Simulation summary

With a mean-field microkinetic model on RPBE//rev-vdW-DF2 (worse than guessing on published processes), we obtain for thermal ALD of Ru on Ru(0001) from Ru(2,3-dimethylbutadiene)(CO)3, followed by O2 (doses: 10 Pa for 2 s then 100 Pa for 10 s, with 5 s purges, dmbd: 2,3-dimethylbutadiene) (remark: this model missed its lab check; the model has no sink for the precursor's carbon, so any that stays limits growth; self-limited growth) a net GPC (Ru, 200 °C) of 2.1 atoms/nm², a net GPC (Ru, 300 °C) of 1.8 atoms/nm² and a net GPC (Ru, 400 °C) of 0.27 atoms/nm².